[PBEsol] Fe3InC [Pm-3m]: volume = 11.1 Å³/atom
[PBE] orthorhombic BaSi4Sr [#20]: volume = 24.5 Å³/atom